Relaxed structures from a DFT study of interstitial O near the interface of Al2O3 on cation-terminated In0.5Ga0.5As(001)

They can include metastable forms and reference structures, such as a clean host or a free molecule. Learned potentials proposed many of the starting structures, and made any amorphous part.

A periodic cell (Al58As48Ga28H2In28O99), relaxed in r2SCAN:
263
Lattice="11.849 0 0 0 11.7451 0 0.4268 0.5867 31.418" pbc="T T T"
In 0.508 0.141 0.033
Ga 9.125 3.132 0.096
O 7.988 10.677 0.099
Ga 2.682 3.323 0.222
In 11.388 6.68 0.289
In 6.203 0.084 0.443
O 7.712 6.738 0.492
Ga 2.932 9.178 0.838
Ga 9.177 9.471 0.867
As 4.406 4.748 1.558
As 7.694 1.831 1.685
As 10.267 4.746 1.662
As 1.737 1.698 1.813
As 1.568 7.49 1.828
As 7.87 7.698 1.958
As 4.448 10.667 1.961
As 10.696 10.922 1.96
In 0.098 3.261 3.091
In 5.991 3.302 3.107
Ga 3.135 6.14 3.213
Ga 9.075 0.417 3.274
In 6.003 9.031 3.273
In 0.157 9.153 3.345
Ga 3.066 0.393 3.387
Ga 9.031 6.099 3.38
As 1.751 4.651 4.635
As 7.7 10.549 4.635
As 4.532 1.82 4.731
As 10.378 1.897 4.735
As 7.584 4.66 4.735
As 4.386 7.635 4.747
As 10.426 7.616 4.772
As 1.764 10.592 4.808
In 6.111 0.268 6.147
In 0.103 0.349 6.17
Ga 3.105 3.241 6.166
Ga 8.988 3.26 6.22
In 0.211 6.143 6.176
In 6.031 6.178 6.189
Ga 9.025 9.109 6.171
Ga 3.093 9.123 6.252
As 1.731 1.789 7.641
As 10.391 4.721 7.642
As 7.64 7.661 7.638
As 10.371 10.589 7.631
As 7.653 1.755 7.665
As 4.44 4.705 7.653
As 1.737 7.64 7.686
As 4.488 10.594 7.658
Ga 3.092 0.311 9.098
Ga 9.017 0.29 9.119
In 6.045 3.235 9.115
In 11.966 3.234 9.123
Ga 3.096 6.164 9.123
Ga 9.023 6.192 9.088
In 6.047 9.108 9.139
In 11.944 9.107 9.109
As 1.699 10.588 10.55
As 10.382 1.748 10.593
As 4.442 1.774 10.579
As 1.7 4.735 10.578
As 7.659 4.728 10.556
As 4.462 7.603 10.594
As 10.373 7.622 10.592
As 7.655 10.571 10.59
In 6.079 0.333 12.039
Ga 3.062 3.259 12.005
Ga 9.021 3.261 12.016
Ga 3.033 9.072 11.973
Ga 8.992 9.072 12.043
In 11.97 0.278 12.084
In 6.084 6.167 12.088
In 11.968 6.172 12.099
As 4.422 10.533 13.359
As 7.658 1.847 13.495
As 1.683 1.851 13.488
As 4.442 4.683 13.493
As 10.342 10.514 13.507
As 10.384 4.669 13.555
As 7.682 7.618 13.586
As 1.693 7.68 13.556
Ga 3.096 0.298 14.743
Ga 9.013 0.322 14.89
Ga 3.076 6.15 14.932
In 6.005 9.162 14.899
In 5.991 3.22 15.015
In 11.951 3.239 15.112
Ga 9.041 6.094 15.07
In 11.827 9.016 15.075
As 1.63 10.73 16.201
As 4.516 1.494 16.327
As 7.478 10.794 16.299
As 4.516 7.587 16.381
As 10.386 1.604 16.499
As 7.667 4.567 16.527
As 1.789 4.74 16.482
As 10.396 7.462 16.685
Ga 2.914 9.078 17.401
Ga 8.771 9.139 17.49
Ga 3.081 2.931 17.613
In 6.433 6.464 17.79
In 0.44 0.496 18.016
Ga 8.894 2.843 18.003
O 1.534 8.03 18.134
In 6.096 0.415 18.273
In 0.512 6.21 18.301
O 7.393 8.187 18.379
O 1.631 2.144 18.565
O 7.866 1.517 18.914
O 4.349 3.352 18.927
H 9.658 3.729 19.021
O 2.824 10.046 19.079
O 8.759 10.194 19.11
O 3.373 6.039 19.498
O 4.344 0.72 19.582
Al 1.365 9.011 19.572
Al 7.237 9.321 19.749
O 5.741 10.271 19.657
O 0.742 4.639 19.75
Al 4.588 4.86 19.772
O 6.079 5.852 19.779
O 11.51 9.351 19.815
O 11.683 11.776 19.948
Al 1.167 2.97 20.053
Al 10.209 10.662 20.115
Al 4.058 10.807 20.132
O 11.804 6.971 20.453
Al 4.393 2.265 20.557
Al 8.036 1.491 20.734
O 11.483 2.517 20.797
O 6.294 2.22 20.882
O 2.276 8.335 20.93
Al 3.112 6.829 20.986
O 9.598 0.507 21.102
O 2.618 2.942 21.069
Al 0.476 5.525 21.236
O 7.213 8.23 21.181
Al 6.216 6.733 21.35
Al 11.022 8.353 21.317
O 4.77 4.04 21.358
O 9.609 9.559 21.398
O 8.586 3.113 21.488
Al 11.446 0.864 21.626
O 3.217 10.626 21.786
Al 10.317 3.297 21.924
Al 6.729 3.706 21.894
O 7.364 11.935 21.896
O 2.141 5.671 21.98
O 4.567 6.939 21.971
O 4.325 1.211 22.15
O 10.979 4.919 22.22
O 6.941 5.454 22.346
O 1.274 0.931 22.366
Al 3.087 4.088 22.417
O 9.915 7.402 22.45
Al 8.515 8.566 22.48
O 0.351 9.061 22.504
Al 2.169 9.258 22.453
Al 6.005 1.1 22.586
Al 8.997 11.499 22.789
Al 2.898 12.114 22.794
O 10.879 11.452 23.023
O 11.038 2.314 23.221
O 6.533 2.71 23.343
Al 10.291 6.039 23.474
O 1.626 3.749 23.591
O 2.89 8.099 23.612
O 4.174 4.75 23.685
O 8.568 9.973 23.656
Al 1.072 2.058 23.777
Al 3.823 6.562 23.797
O 7.626 7.695 23.811
Al 11.814 10.224 23.806
O 8.848 1.184 23.921
Al 7.27 6.003 24.038
O 1.799 10.335 24.052
O 8.959 5.181 24.216
O 2.821 1.283 24.337
O 6.185 0.466 24.353
O 11.765 6.359 24.429
Al 7.343 1.785 24.584
Al 1.2 5.11 24.712
O 5.308 6.822 24.706
Al 10.338 1.663 24.864
Al 8.187 8.939 25.081
Al 2.407 8.981 25.073
O 12.115 1.431 25.211
Al 5.059 4.606 25.217
O 6.814 4.777 25.233
O 2.643 5.949 25.241
O 11.03 9.546 25.226
O 6.368 9.544 25.364
O 9.481 7.555 25.541
O 10.261 3.344 25.749
Al 8.562 4.134 25.676
Al 11.409 7.762 25.696
Al 6.092 11.221 25.823
Al 3.711 1.433 25.863
O 4.658 2.987 25.943
Al 5.4 8.169 25.871
O 7.846 2.514 26.057
O 1.253 8.306 26.193
O 3.733 8.77 26.186
O 9.767 12.221 26.222
O 1.053 4.295 26.288
O 4.587 11.778 26.52
O 8.595 9.693 26.682
Al 10.293 10.489 26.697
Al 0.751 1.025 26.824
O 4.545 5.326 26.871
Al 2.624 5.1 27.012
Al 9.379 6.645 27.049
O 6.579 7.464 27.044
O 2.41 1.46 27.103
Al 11.436 3.656 27.067
O 11.144 6.567 27.052
O 12.091 11.159 27.072
O 8.755 5.016 27.231
O 6.962 12.033 27.181
Al 8.49 1.233 27.319
Al 2.587 8.089 27.568
Al 4.876 3.628 27.71
O 11.578 2.062 27.849
O 1.905 6.444 27.979
Al 7.625 8.829 28.019
Al 5.604 6.306 28.063
O 3.123 3.786 28.182
O 10.808 9.429 28.217
O 4.153 7.547 28.341
Al 5.437 12.062 28.344
O 6.299 4.569 28.428
O 6.035 9.688 28.418
O 4.933 2.059 28.455
O 8.886 2.61 28.493
Al 12.094 6.206 28.463
O 8.845 7.456 28.452
Al 12.186 10.407 28.64
Al 3.102 1.923 28.73
Al 8.047 4.145 28.662
O 11.762 4.484 28.668
O 1.94 9.508 28.681
O 9.27 12.002 28.757
O 3.728 11.87 29.128
Al 10.541 1.431 29.192
Al 5.176 8.521 29.395
Al 9.952 8.467 29.483
O 8.411 9.491 29.515
O 6.128 7.038 29.679
O 11.365 7.145 29.706
Al 3.023 10.445 29.739
O 11.746 11.788 29.723
Al 8.118 11.155 29.772
O 6.554 12.009 29.822
O 1.757 2.132 29.903
Al 0.66 3.534 29.999
O 8.309 4.606 30.385
O 10.911 2.68 30.556
O 4.169 9.339 30.561
H 4.188 3.339 30.667
O 1.51 4.646 31.049
O 10.55 8.953 31.146
O 2.151 10.779 31.231
In 6.81 5.937 31.27

A periodic cell (Al58As48Ga28H2In28O99), relaxed in r2SCAN:
263
Lattice="11.849 0 0 0 11.7451 0 0.4268 0.5867 31.418" pbc="T T T"
In 0.461 0.126 0.07
O 7.929 10.627 0.106
Ga 9.277 2.989 0.214
Ga 2.658 3.311 0.253
In 6.212 5.972 0.255
In 11.379 6.6 0.275
In 6.159 0.056 0.44
Ga 2.92 9.184 0.871
Ga 8.999 9.308 0.864
As 4.284 4.774 1.622
As 7.652 1.806 1.684
As 10.309 4.694 1.711
As 1.686 1.683 1.844
As 1.528 7.488 1.828
As 7.533 7.603 1.866
As 10.562 10.808 1.911
As 4.444 10.65 2.013
In 5.944 3.313 3.093
In 0.101 3.248 3.183
Ga 9.031 0.384 3.265
Ga 3.047 6.135 3.264
Ga 8.889 6.089 3.25
In 0.098 9.139 3.334
Ga 3.028 0.372 3.399
In 6.013 9.06 3.393
As 4.476 1.833 4.728
As 10.331 1.863 4.741
As 1.691 4.672 4.717
As 7.534 4.66 4.717
As 10.306 7.598 4.689
As 7.657 10.61 4.71
As 4.334 7.636 4.771
As 1.706 10.575 4.807
In 6.043 0.311 6.186
In 11.909 0.332 6.185
Ga 3.067 3.244 6.194
Ga 8.941 3.253 6.206
In 0.087 6.169 6.165
In 5.983 6.17 6.191
Ga 8.979 9.099 6.163
Ga 3.035 9.117 6.263
As 10.329 4.712 7.649
As 7.598 7.653 7.638
As 10.331 10.569 7.64
As 1.691 1.778 7.651
As 7.613 1.772 7.685
As 4.408 4.7 7.673
As 1.663 7.632 7.677
As 4.434 10.592 7.667
Ga 3.051 0.306 9.113
Ga 8.981 0.284 9.119
In 6.013 3.245 9.143
In 11.927 3.234 9.121
Ga 3.041 6.164 9.115
Ga 8.975 6.187 9.097
In 6.008 9.107 9.135
In 11.908 9.107 9.128
As 10.349 1.743 10.594
As 4.41 1.768 10.588
As 1.664 4.729 10.58
As 7.626 4.733 10.581
As 4.42 7.6 10.586
As 10.337 7.613 10.598
As 1.665 10.585 10.567
As 7.621 10.564 10.591
In 6.053 0.329 12.043
Ga 3.032 3.256 12.008
Ga 8.996 3.257 12.023
Ga 3.007 9.067 11.979
Ga 8.962 9.067 12.046
In 11.938 0.28 12.092
In 6.045 6.176 12.094
In 11.939 6.168 12.103
As 4.401 10.526 13.363
As 1.661 1.846 13.493
As 7.638 1.839 13.499
As 4.415 4.679 13.496
As 10.317 10.507 13.511
As 10.365 4.662 13.561
As 7.657 7.614 13.593
As 1.671 7.672 13.559
Ga 3.079 0.294 14.745
Ga 8.998 0.319 14.896
Ga 3.057 6.146 14.936
In 5.989 9.164 14.904
In 5.973 3.217 15.012
In 11.939 3.237 15.117
Ga 9.023 6.087 15.072
In 11.81 9.013 15.075
As 1.619 10.721 16.204
As 4.509 1.484 16.325
As 7.471 10.786 16.307
As 4.505 7.582 16.381
As 10.382 1.597 16.502
As 7.653 4.559 16.528
As 1.782 4.729 16.489
As 10.389 7.452 16.686
Ga 2.909 9.073 17.402
Ga 8.769 9.13 17.49
Ga 3.083 2.922 17.614
In 6.424 6.46 17.787
In 0.44 0.491 18.019
Ga 8.893 2.841 18
O 1.539 8.017 18.143
In 6.099 0.41 18.273
In 0.51 6.201 18.304
O 7.387 8.181 18.376
O 1.641 2.13 18.572
O 7.879 1.503 18.909
O 4.354 3.341 18.929
H 9.657 3.732 19.014
O 2.828 10.037 19.084
O 8.768 10.176 19.117
O 3.392 6.032 19.504
O 4.348 0.709 19.581
Al 1.375 8.997 19.582
Al 7.239 9.311 19.749
O 5.745 10.259 19.666
O 0.768 4.628 19.753
Al 4.602 4.846 19.773
O 6.089 5.843 19.778
O 11.52 9.334 19.822
O 11.7 11.757 19.951
Al 1.186 2.959 20.059
Al 10.221 10.646 20.117
Al 4.063 10.796 20.136
O 11.827 6.96 20.462
Al 4.405 2.252 20.556
Al 8.054 1.472 20.727
O 11.5 2.5 20.798
O 6.31 2.199 20.872
O 2.295 8.326 20.94
Al 3.137 6.824 20.99
O 9.616 0.49 21.1
O 2.634 2.933 21.079
Al 0.51 5.514 21.237
O 7.229 8.215 21.178
Al 6.233 6.719 21.348
Al 11.038 8.341 21.323
O 4.793 4.026 21.358
O 9.625 9.549 21.408
O 8.606 3.093 21.48
Al 11.462 0.848 21.625
O 3.229 10.617 21.795
Al 10.335 3.283 21.922
Al 6.743 3.682 21.883
O 7.381 11.913 21.886
O 2.17 5.666 21.988
O 4.59 6.939 21.983
O 4.344 1.198 22.147
O 11.01 4.903 22.212
O 6.972 5.43 22.325
O 1.289 0.918 22.371
Al 3.113 4.077 22.429
O 9.928 7.384 22.451
Al 8.525 8.546 22.476
O 0.367 9.047 22.511
Al 2.185 9.25 22.464
Al 6.025 1.079 22.578
Al 9.012 11.474 22.782
Al 2.916 12.111 22.799
O 10.893 11.437 23.025
O 11.052 2.303 23.224
O 6.56 2.685 23.331
Al 10.333 6.021 23.463
O 1.641 3.741 23.596
O 2.898 8.091 23.63
O 4.196 4.751 23.686
O 8.568 9.95 23.654
Al 1.087 2.05 23.778
Al 3.826 6.554 23.794
O 7.62 7.664 23.802
Al 11.83 10.213 23.81
O 8.866 1.152 23.922
Al 7.352 5.955 24.001
O 1.811 10.326 24.064
O 9.008 5.138 24.189
O 2.843 1.293 24.336
O 6.203 12.185 24.34
O 11.796 6.345 24.429
Al 7.359 1.76 24.576
Al 1.222 5.087 24.73
O 5.272 6.786 24.767
Al 10.353 1.638 24.864
Al 8.182 8.918 25.073
Al 2.418 8.978 25.092
O 12.132 1.41 25.209
Al 5.074 4.701 25.247
O 6.847 4.787 25.221
O 11.041 9.53 25.224
O 2.667 5.918 25.264
O 6.364 9.515 25.366
O 9.492 7.535 25.515
Al 8.587 4.11 25.659
Al 11.428 7.747 25.69
O 10.279 3.317 25.756
Al 6.102 11.203 25.818
Al 3.74 1.471 25.86
Al 5.391 8.148 25.905
O 7.86 2.505 26.039
O 4.665 3.045 25.954
O 1.261 8.296 26.206
O 3.733 8.767 26.216
O 9.781 12.207 26.236
O 1.067 4.272 26.304
O 4.605 11.797 26.503
O 8.598 9.675 26.669
Al 10.297 10.471 26.687
Al 0.783 1.001 26.815
O 4.571 5.351 26.943
Al 2.648 5.083 27.031
Al 9.396 6.64 27.027
O 11.158 6.551 27.042
O 2.431 1.469 27.095
Al 11.452 3.62 27.073
O 6.558 7.475 27.106
O 12.114 11.135 27.06
O 8.768 5.017 27.195
O 6.983 12.023 27.166
Al 8.497 1.235 27.326
Al 2.591 8.078 27.59
Al 4.9 3.644 27.736
O 11.598 2.023 27.854
O 1.919 6.426 27.985
Al 7.616 8.83 28.01
O 3.14 3.779 28.21
Al 5.609 6.335 28.171
O 10.804 9.42 28.213
Al 5.449 12.042 28.327
O 4.957 2.055 28.443
O 8.85 7.453 28.418
O 4.148 7.566 28.391
O 6.022 9.756 28.382
O 8.843 2.614 28.483
O 6.326 4.606 28.497
Al 12.107 6.174 28.452
Al 8.063 4.166 28.612
Al 12.206 10.367 28.617
Al 3.126 1.911 28.731
O 11.766 4.451 28.673
O 1.953 9.498 28.703
O 9.277 12.001 28.781
O 3.734 11.867 29.114
Al 10.614 1.34 29.204
Al 5.158 8.611 29.382
Al 9.954 8.43 29.462
O 8.396 9.474 29.511
O 11.411 7.153 29.677
O 11.781 11.723 29.721
O 6.13 7.179 29.768
Al 3.005 10.475 29.768
Al 8.106 11.147 29.773
O 6.551 12.011 29.814
O 1.782 2.093 29.908
Al 0.692 3.492 29.983
O 8.668 4.51 30.307
O 10.99 2.565 30.577
O 4.175 9.394 30.584
H 4.18 3.31 30.727
O 1.494 4.624 31.044
O 8.483 5.783 31.024
O 10.431 8.807 31.179
O 2.149 10.799 31.266

A periodic cell (Al58As48Ga28H2In28O99), relaxed in r2SCAN:
263
Lattice="11.849 0 0 0 11.7451 0 0.4268 0.5867 31.418" pbc="T T T"
In 0.46 0.126 0.069
O 7.928 10.627 0.106
Ga 9.278 2.989 0.215
Ga 2.657 3.311 0.253
In 6.211 5.971 0.254
In 11.379 6.599 0.275
In 6.159 0.056 0.44
Ga 2.919 9.184 0.87
Ga 8.998 9.308 0.863
As 4.284 4.773 1.622
As 7.652 1.806 1.685
As 10.309 4.694 1.711
As 1.686 1.683 1.844
As 1.529 7.488 1.828
As 7.532 7.602 1.865
As 10.562 10.807 1.91
As 4.444 10.65 2.012
In 5.944 3.313 3.093
In 0.101 3.248 3.184
Ga 9.031 0.384 3.265
Ga 3.047 6.135 3.264
Ga 8.889 6.089 3.251
In 0.098 9.139 3.334
Ga 3.028 0.372 3.399
In 6.013 9.06 3.392
As 4.476 1.833 4.728
As 10.331 1.863 4.741
As 1.692 4.672 4.717
As 7.534 4.66 4.717
As 10.306 7.598 4.689
As 7.657 10.609 4.71
As 4.334 7.636 4.771
As 1.706 10.575 4.807
In 6.043 0.311 6.186
In 11.909 0.332 6.185
Ga 3.067 3.244 6.194
Ga 8.941 3.253 6.206
In 0.087 6.169 6.165
In 5.983 6.17 6.191
Ga 8.979 9.099 6.163
Ga 3.036 9.117 6.263
As 10.33 4.712 7.649
As 7.598 7.653 7.638
As 10.331 10.569 7.64
As 1.691 1.778 7.651
As 7.613 1.772 7.685
As 4.408 4.7 7.673
As 1.663 7.632 7.677
As 4.434 10.592 7.667
Ga 3.051 0.306 9.113
Ga 8.981 0.284 9.119
In 6.013 3.245 9.143
In 11.927 3.234 9.121
Ga 3.042 6.164 9.115
Ga 8.975 6.187 9.097
In 6.008 9.107 9.135
In 11.908 9.107 9.128
As 10.35 1.743 10.594
As 4.41 1.768 10.588
As 1.664 4.729 10.58
As 7.626 4.733 10.581
As 4.421 7.6 10.586
As 10.337 7.613 10.598
As 1.666 10.585 10.567
As 7.621 10.564 10.591
In 6.053 0.329 12.043
Ga 3.032 3.256 12.008
Ga 8.997 3.257 12.023
Ga 3.007 9.067 11.978
Ga 8.962 9.067 12.045
In 11.938 0.28 12.092
In 6.046 6.176 12.094
In 11.939 6.168 12.103
As 4.401 10.526 13.363
As 1.661 1.846 13.493
As 7.638 1.839 13.499
As 4.416 4.679 13.496
As 10.317 10.507 13.511
As 10.365 4.662 13.561
As 7.658 7.614 13.593
As 1.671 7.672 13.559
Ga 3.079 0.294 14.745
Ga 8.998 0.319 14.896
Ga 3.058 6.146 14.936
In 5.99 9.164 14.904
In 5.974 3.217 15.012
In 11.939 3.237 15.117
Ga 9.023 6.087 15.072
In 11.811 9.013 15.075
As 1.619 10.721 16.204
As 4.51 1.484 16.325
As 7.471 10.787 16.307
As 4.505 7.582 16.381
As 10.382 1.597 16.502
As 7.653 4.559 16.528
As 1.782 4.729 16.489
As 10.389 7.452 16.686
Ga 2.909 9.074 17.402
Ga 8.769 9.13 17.49
Ga 3.083 2.923 17.614
In 6.424 6.46 17.787
In 0.44 0.491 18.019
Ga 8.894 2.841 18
O 1.54 8.017 18.143
In 6.099 0.41 18.273
In 0.509 6.202 18.304
O 7.387 8.181 18.377
O 1.642 2.13 18.572
O 7.879 1.504 18.909
O 4.354 3.341 18.929
H 9.658 3.732 19.014
O 2.828 10.037 19.084
O 8.768 10.176 19.117
O 3.393 6.032 19.504
O 4.349 0.709 19.581
Al 1.375 8.997 19.582
Al 7.239 9.312 19.749
O 5.745 10.26 19.666
O 0.768 4.628 19.752
Al 4.602 4.847 19.773
O 6.09 5.843 19.778
O 11.52 9.334 19.821
O 11.7 11.758 19.951
Al 1.186 2.959 20.059
Al 10.221 10.646 20.117
Al 4.063 10.796 20.136
O 11.827 6.961 20.462
Al 4.405 2.253 20.556
Al 8.054 1.473 20.727
O 11.5 2.501 20.797
O 6.31 2.199 20.872
O 2.295 8.327 20.94
Al 3.137 6.824 20.99
O 9.616 0.491 21.1
O 2.634 2.933 21.079
Al 0.51 5.515 21.236
O 7.23 8.215 21.178
Al 6.233 6.72 21.348
Al 11.038 8.341 21.323
O 4.793 4.026 21.358
O 9.625 9.549 21.408
O 8.606 3.094 21.48
Al 11.462 0.848 21.625
O 3.229 10.618 21.795
Al 10.335 3.283 21.922
Al 6.744 3.682 21.883
O 7.381 11.913 21.886
O 2.17 5.666 21.988
O 4.59 6.94 21.983
O 4.344 1.199 22.147
O 11.011 4.903 22.212
O 6.973 5.431 22.325
O 1.289 0.919 22.371
Al 3.113 4.078 22.428
O 9.928 7.385 22.451
Al 8.525 8.547 22.476
O 0.367 9.048 22.511
Al 2.185 9.251 22.464
Al 6.025 1.079 22.578
Al 9.011 11.474 22.782
Al 2.916 12.112 22.799
O 10.893 11.437 23.025
O 11.052 2.304 23.224
O 6.561 2.685 23.331
Al 10.334 6.022 23.463
O 1.642 3.741 23.596
O 2.898 8.092 23.63
O 4.196 4.752 23.687
O 8.568 9.95 23.654
Al 1.087 2.05 23.778
Al 3.826 6.554 23.794
O 7.62 7.664 23.802
Al 11.83 10.214 23.81
O 8.866 1.153 23.922
Al 7.353 5.955 24
O 1.811 10.327 24.064
O 9.009 5.138 24.189
O 2.843 1.293 24.335
O 6.203 12.186 24.34
O 11.796 6.345 24.429
Al 7.359 1.76 24.576
Al 1.222 5.087 24.73
O 5.271 6.786 24.767
Al 10.353 1.638 24.864
Al 8.182 8.918 25.073
Al 2.418 8.978 25.092
O 12.132 1.411 25.209
Al 5.075 4.702 25.247
O 6.847 4.788 25.22
O 11.041 9.53 25.224
O 2.667 5.919 25.264
O 6.364 9.515 25.366
O 9.492 7.536 25.515
Al 8.587 4.11 25.659
Al 11.428 7.748 25.69
O 10.279 3.317 25.755
Al 6.102 11.204 25.818
Al 3.741 1.471 25.86
Al 5.391 8.149 25.905
O 7.86 2.505 26.039
O 4.665 3.045 25.954
O 1.261 8.296 26.206
O 3.733 8.768 26.216
O 9.781 12.207 26.236
O 1.067 4.273 26.304
O 4.605 11.798 26.503
O 8.598 9.675 26.669
Al 10.297 10.472 26.687
Al 0.783 1.001 26.816
O 4.571 5.351 26.943
Al 2.648 5.083 27.031
Al 9.396 6.64 27.027
O 11.158 6.552 27.042
O 2.431 1.469 27.095
Al 11.452 3.62 27.073
O 6.558 7.476 27.105
O 12.114 11.136 27.06
O 8.768 5.017 27.195
O 6.983 12.024 27.166
Al 8.497 1.234 27.326
Al 2.591 8.079 27.59
Al 4.9 3.644 27.736
O 11.598 2.024 27.854
O 1.92 6.426 27.985
Al 7.617 8.83 28.01
O 3.14 3.78 28.21
Al 5.609 6.335 28.171
O 10.804 9.42 28.213
Al 5.449 12.042 28.327
O 4.957 2.055 28.443
O 8.85 7.453 28.418
O 4.148 7.566 28.39
O 6.022 9.756 28.382
O 8.845 2.614 28.483
O 6.327 4.606 28.496
Al 12.107 6.174 28.452
Al 8.064 4.166 28.612
Al 12.205 10.368 28.617
Al 3.126 1.912 28.731
O 11.766 4.452 28.673
O 1.953 9.498 28.703
O 9.276 12 28.781
O 3.734 11.868 29.114
Al 10.612 1.342 29.204
Al 5.158 8.611 29.382
Al 9.954 8.43 29.462
O 8.396 9.474 29.512
O 11.411 7.153 29.677
O 11.78 11.724 29.72
O 6.13 7.179 29.767
Al 3.005 10.475 29.768
Al 8.106 11.147 29.773
O 6.55 12.011 29.814
O 1.782 2.093 29.908
Al 0.692 3.492 29.983
O 8.669 4.509 30.307
O 10.99 2.565 30.577
O 4.175 9.394 30.584
H 4.179 3.31 30.727
O 1.494 4.624 31.044
O 8.482 5.781 31.024
O 10.431 8.807 31.179
O 2.149 10.799 31.266
